DFT results

optB88-vdW//r2SCAN+rVV10 predicts that the reaction O-H* + Hf(NMe2)4 → O-Hf(NMe2)3* + HNMe2 (Hf(NMe2)4 = tetrakis(dimethylamido)hafnium) at a full inhibitor layer of trimethoxy(propyl)silane (bound by Si(nPr)(OMe)3 + H* → SiC5H13O2* + CH4O; 2.8 per nm²) on amorphous SiO2 with 4.1 OH per nm² (1.45 nm² cell) (remark: not checked against measurements; from a constrained structure, not a true saddle; one patch of a glass that a learned potential made; the slab has a lower form) has a transition-state energy (relative to the separated reactants) of 1.51 eV and an activation barrier (from the adsorbed state) of 2.45 eV.

rev-vdW-DF2//r2SCAN+rVV10 predicts that the reaction [C6H5O]* + MoO2Cl2 → Cl* + [C6H5O]MoO2Cl at a full inhibitor layer of phenol (bound by phenol → C6H5O* + H*; 1.7 per nm²) on amorphous Si3N4 surface with 4.3 NH2 nm⁻² and 4.3 NH nm⁻² (1.16 nm² supercell) (remark: not checked against measurements; its edge-sharing tetrahedra may be unusually reactive; one patch of a glass that a learned potential made; the slab has a lower form) has a transition-state energy (relative to the separated reactants) of 0.75 eV, an activation barrier (from the adsorbed state) of 1.93 eV, a reaction energy (from the separated reactants to the adsorbed products) of -0.42 eV and a reaction energy (from the separated reactants to the separated products) of 0.42 eV.

rev-vdW-DF2//r2SCAN+rVV10 gives the reaction Hf(NMe2)4 → C8H23HfN4* + H* (by C-H scission; Hf(NMe2)4 = tetrakis(dimethylamido)hafnium) at a full inhibitor layer of hexamethyldisilazane (bound by SiMe3(NHSiMe3) → Si2C6H18N* + ½ H2; 1.9 per nm²), less one molecule per cell, on bare Ru(0001) slab (1.57 nm² supercell) (remark: not checked against measurements; other bonds change too) a transition-state energy (relative to the separated reactants) of -1.48 eV, a shift of the transition-state energy by the inhibitor (inhibited less uninhibited surface, each at its best site) of 1.36 eV and a reaction energy (from the separated reactants to the adsorbed products) of -2.31 eV.

rev-vdW-DF2//r2SCAN+rVV10 predicts that the reaction MoOF4 → MoF4* + O* at a full inhibitor layer of butanethiol (bound by BuSH → C4H9* + S* + ½ H2; 2.7 per nm²), less one molecule per cell, on bare W(110) slab (1.48 nm² supercell) (remark: not checked against measurements) has a transition-state energy (relative to the separated reactants) of -3.38 eV, an activation barrier (from the adsorbed state) of 0.06 eV, a shift of the transition-state energy by the inhibitor (inhibited less uninhibited surface, each at its best site) of 0.20 eV and a reaction energy (from the separated reactants to the adsorbed products) of -3.60 eV.

r2SCAN+rVV10 gives the reaction B2H6 → B2H6* (in which its B-H bond parts) on amorphous Al2O3 with 7.2 OH per nm² (1.11 nm² cell) (remark: this method missed its lab check on barriers; one patch of a glass that a learned potential made; the slab has a lower form) a transition-state energy (relative to the separated reactants) of -0.09 eV.

RPBE//r2SCAN+rVV10 gives the reaction Cu(hfac)2 → Cu(hfac)* + hfac* (Cu(hfac)2 = bis(hexafluoroacetylacetonato)copper) on bare Cu(111) slab (1.48 nm² supercell) (remark: r2SCAN+rVV10 missed its lab check on barriers) a transition-state energy (relative to the separated reactants) of 1.24 eV and a largest barrier from a minimum on the path itself of 0.10 eV.

rev-vdW-DF2//r2SCAN+rVV10 predicts that the reaction O-H* + Ru(tmm)(CO)3 → O-Ru(CO)3(tmm·H)* (Ru(tmm)(CO)3 = tricarbonyl(trimethylenemethane)ruthenium) at a full inhibitor layer of butylphosphonic acid (bound by BuPO3H2 + OH* → PC4H10O3* + H2O; 3.3 per nm²) on a-HfO2 with a surface OH coverage of 6.7 per nm² (1.19 nm² supercell) (remark: not checked against measurements; a higher saddle may lie on the way; from a constrained structure, not a true saddle; one patch of a glass that a learned potential made) has a transition-state energy (relative to the separated reactants) of 2.24 eV, an activation barrier (from the adsorbed state) of 2.77 eV and a shift of the transition-state energy by the inhibitor (inhibited less uninhibited surface, each at its best site) of 1.71 eV.